Calculated properties

At the r²SCAN+rVV10 level, a Cl atom (in Cl2Si; bonded to Si, and to Ru of the surface) of reacted SiHCl3 (split into Cl2Si (on O and Ru), H (on Ru) and Cl (on Ru)) on (0001) face of ruthenium with 25% of its hcp hollows filled by oxygen in a 2×2 superstructure (at a coverage of 0.99/nm²) (remark: other products may be lower) shows a Cl-Si bond distance of 2.19 Å, an adsorbate–substrate bond distance d(Cl–Ru) of 2.47 Å and a vertical offset Δz from the highest non-H atom of the pre-adsorption surface of 1.3 Å. According to rev-vdW-DF2, the reaction Mo(CH2CHCH2)Cp(CO)2* → Mo(cyclo[CCHCHCHCH])(CH2CHCH2)(CO)2* + H* on Mo(110) precovered with 1.1 (Cp) per nm² (1.75 nm² cell) has a TS C···H distance (bond cleavage) of 1.44 Å, an abs(ν_imag) at the TS, rigid slab of 830 1/cm, a Bader charge on the adsorbate in the transition state (net) of -3.26 e and a zero-point energy contribution to the forward activation barrier of -0.18 eV. At the ωB97M-V/SMD//B3LYP-D4 with 12 explicit outer waters level, aqueous [Ce(C2O4)(H2O)6]⁺ (dodecahedral, doublet, ligand bound by 2 carboxyl O; ligand, in any protonation state: oxalate) shows a total charge on the outer waters from IAO population analysis of 0.45 e. According to RPBE + transition-state theory with a kT/h prefactor, an O vacancy near the interface of a-Al2O3 on In2O3(001) in the bixbyite (Ia-3) structure (1.2 Å into the amorphous Al2O3 from interface 1, total charge 0, reaction: the O vacancy + H2 → 2 H on its cations) (remark: one path at one site in one model; an end point may not be fully relaxed; not checked against measurements) has a log10 of the ZPE-corrected reverse rate constant in s⁻¹ at 125 °C of 2.5 and a log10 of the ZPE-corrected reverse rate constant in s⁻¹ at 400 °C of 7.0. At the PBEsol ΔSCF on r²SCAN+rVV10 geometries level, a Cl atom (bonded to 3 Cu of the surface) of the adsorbed product of the step SiH2Cl2 → SiH2Cl* + Cl* on clean Cu(111) surface (at a coverage of 1.14/nm²) (remark: not checked against measurements; the product may have lower forms) shows a Cl 2p3/2 BE shift (after adding the work function of the surface without adsorbates, reference: Cl attached to Si in SiH2Cl2 vapor) of -3.13 eV. According to r²SCAN+rVV10, the reaction Si-C + HCl → Si-Cl + H-C of one molecule with one Si-C bond in Si32C16O48H32 supercell representing OSG (SiCOH) with one CH2 bridge per three oxygen bridges (site selected as typical, Si–C distance 1.85 Å, first shell of 2 O and 2 C for the attacked Si, 2 H and 2 Si for the leaving C, Si–C–neighbor angles 110°, 110°, 111°) (remark: the glass is a bond-switching model) has a calculated Eg(Γ) before the molecule arrives of 5.50 eV, a calculated Γ-point band gap of the supercell in the pre-reaction complex of 5.57 eV, a calculated band gap Eg at Γ for the transition structure of 4.76 eV and a calculated Γ–Γ gap of the periodic cell in the product configuration of 5.53 eV. At the r²SCAN+rVV10 level, a shorted capacitor of polar (Pca21) ZrO2 (001) between Pt(111) electrodes (8 cation planes thick, fcc Pt strained to fit the film, abrupt single-domain model, polarization counted from cubic fluorite) (remark: not checked against measurements) shows a mean bulk cation–anion polar displacement along the out-of-plane direction of 0.29 Å. At the harmonic transition-state theory on r²SCAN+rVV10//rev-vdW-DF2 level, the reaction Ni(acac)2* → Ni(CH3C(O)CHC(CH2)O)(acac)* + H* on Si-terminated NiSi2(111) (acac: acetylacetonate) (remark: the same calculation in rev-vdW-DF2 missed its lab check on barriers; a lower path, on which other bonds change too, may exist; the barrier may be too low, as DFT didn't follow the whole path) shows a log₁₀ of the forward rate constant kf (s⁻¹) at 200 °C of -2.2, a log₁₀ of the forward rate constant kf (s⁻¹) at 300 °C of 0.0, a log₁₀ of the forward rate constant kf (s⁻¹) at 400 °C of 1.5, a log10 of the reverse rate coefficient in s⁻¹ per surface site at 300 °C, for unit coverages of the reacting species of -6.3 and a log₁₀ of the surface reaction probability per collision from the gas phase at 300 °C of 0.0.